Computed values

At the rev-vdW-DF2 level, 3-layer WS2 with AbA CaC AbA stacking (anion positions in capital letters, lowest atomic plane first) (remark: not checked against measurements) shows an atom-averaged electrostatic potential of layer 2 minus that of layer 1 (counting from the bottom) of 68.3 mV and an atom-averaged electrostatic potential of layer 3 minus that of layer 2 (counting from the bottom) of -68.3 mV. According to DFT-LDA, a 5-layer stack of BN in Ab Bc Ab Ba Ab stacking (anion positions in capital letters, lowest atomic plane first) (remark: not checked against measurements) has an atom-averaged electrostatic potential of layer 2 minus that of layer 1 (counting from the bottom) of 157.7 mV, an atom-averaged electrostatic potential of layer 3 minus that of layer 2 (counting from the bottom) of -139.2 mV, an atom-averaged electrostatic potential of layer 4 minus that of layer 3 (counting from the bottom) of -2.7 mV and an atom-averaged electrostatic potential of layer 5 minus that of layer 4 (counting from the bottom) of -17.0 mV. At the r2SCAN+rVV10 level, a 5-layer stack of MoS2 in AbA CaC AbA BcB CbC stacking (sites lettered from the bottom, anions in capitals) (remark: not checked against measurements) shows an atom-averaged electrostatic potential of layer 2 minus that of layer 1 (counting from the bottom) of 61.8 mV, an areal density of electrons transferred upward from layer 1 to layer 2 of -1.81 ×10¹² cm⁻², an atom-averaged electrostatic potential of layer 3 minus that of layer 2 (counting from the bottom) of -55.4 mV, an areal density of electrons transferred upward from layer 2 to layer 3 of 1.80 ×10¹² cm⁻², an atom-averaged electrostatic potential of layer 4 minus that of layer 3 (counting from the bottom) of -57.0 mV and an areal density of electrons transferred upward from layer 3 to layer 4 of 1.78 ×10¹² cm⁻². At the optB86b-vdW level, a 4-layer stack of MoSi2N4 in AbBcBbA BcCaCcB CaAbAaC AbBcBbA stacking (anion positions in capital letters, lowest atomic plane first) (remark: not checked against measurements) shows an atom-averaged electrostatic potential of layer 2 minus that of layer 1 (counting from the bottom) of 138.1 mV, an atom-averaged electrostatic potential of layer 3 minus that of layer 2 (counting from the bottom) of 138.3 mV and an atom-averaged electrostatic potential of layer 4 minus that of layer 3 (counting from the bottom) of 134.2 mV. According to r2SCAN+rVV10, a 5-layer stack of H-MoTe2 in AbA BcB AbA BcB AbA stacking (anion positions in capital letters, lowest atomic plane first) (remark: not checked against measurements) has an atom-averaged electrostatic potential of layer 2 minus that of layer 1 (counting from the bottom) of -41.8 mV, an areal density of electrons transferred upward from layer 1 to layer 2 of 1.43 ×10¹² cm⁻², an atom-averaged electrostatic potential of layer 3 minus that of layer 2 (counting from the bottom) of 48.1 mV, an areal density of electrons transferred upward from layer 2 to layer 3 of -1.59 ×10¹² cm⁻², an atom-averaged electrostatic potential of layer 4 minus that of layer 3 (counting from the bottom) of -48.1 mV and an areal density of electrons transferred upward from layer 3 to layer 4 of 1.59 ×10¹² cm⁻². At the rev-vdW-DF2 with spin-orbit coupling level, a 4-layer stack of InSe in AbbA BaaB AccA CaaC stacking (sites lettered from the bottom, anions in capitals) (remark: not checked against measurements) shows an atom-averaged electrostatic potential of layer 2 minus that of layer 1 (counting from the bottom) of 22.7 mV, an atom-averaged electrostatic potential of layer 3 minus that of layer 2 (counting from the bottom) of -9.5 mV and an atom-averaged electrostatic potential of layer 4 minus that of layer 3 (counting from the bottom) of -19.5 mV. At the DFT-LDA level, a 5-layer stack of WSe2 in AbA BaB CbC BcB CbC stacking (anion positions in capital letters, lowest atomic plane first) (remark: not checked against measurements) shows an atom-averaged electrostatic potential of layer 2 minus that of layer 1 (counting from the bottom) of 14.3 mV, an atom-averaged electrostatic potential of layer 3 minus that of layer 2 (counting from the bottom) of 62.6 mV, an atom-averaged electrostatic potential of layer 4 minus that of layer 3 (counting from the bottom) of 1.2 mV and an atom-averaged electrostatic potential of layer 5 minus that of layer 4 (counting from the bottom) of -13.1 mV. According to r2SCAN+rVV10, parallel-stacked 4-layer MoSe2 with an AbA BcB AbA BcB sequence (anion positions in capital letters, lowest atomic plane first) (remark: not checked against measurements) has an atom-averaged electrostatic potential of layer 2 minus that of layer 1 (counting from the bottom) of -38.5 mV, an areal density of electrons transferred upward from layer 1 to layer 2 of 1.42 ×10¹² cm⁻², an atom-averaged electrostatic potential of layer 3 minus that of layer 2 (counting from the bottom) of 46.0 mV, an areal density of electrons transferred upward from layer 2 to layer 3 of -1.54 ×10¹² cm⁻², an atom-averaged electrostatic potential of layer 4 minus that of layer 3 (counting from the bottom) of -53.9 mV and an areal density of electrons transferred upward from layer 3 to layer 4 of 1.57 ×10¹² cm⁻². According to HSE06 on r2SCAN+rVV10 geometries, a 3-layer stack of WSi2N4 in AbBcBbA BcCaCcB CbBaBbC stacking (anion positions in capital letters, lowest atomic plane first) (remark: not checked against measurements) has an atom-averaged electrostatic potential of layer 2 minus that of layer 1 (counting from the bottom) of 132.3 mV and an atom-averaged electrostatic potential of layer 3 minus that of layer 2 (counting from the bottom) of -2.1 mV. At the HSE06 on r2SCAN+rVV10 geometries level, a stack of α-In2Se3-type In2S3 (fourfold side down), α-In2Se3-type In2S3 (fourfold side up) and α-In2Se3-type In2S3 (fourfold side down) (bottom to top) in AbBcA BaCcB CaAbC stacking (anion positions in capital letters, lowest atomic plane first) (remark: not checked against measurements) shows an atom-averaged electrostatic potential of layer 2 minus that of layer 1 (counting from the bottom) of -1.1 mV and an atom-averaged electrostatic potential of layer 3 minus that of layer 2 (counting from the bottom) of 13.9 mV. At the DFT-LDA level, a stack of α-In2Se3-type Ga2Se3 (fourfold side down), α-In2Se3-type Ga2Se3 (fourfold side up) and α-In2Se3-type Ga2Se3 (fourfold side down) (bottom to top) in AbBcA BaCcB CaAbC stacking (anion positions in capital letters, lowest atomic plane first) (remark: not checked against measurements) shows an atom-averaged electrostatic potential of layer 2 minus that of layer 1 (counting from the bottom) of 64.4 mV and an atom-averaged electrostatic potential of layer 3 minus that of layer 2 (counting from the bottom) of -40.4 mV.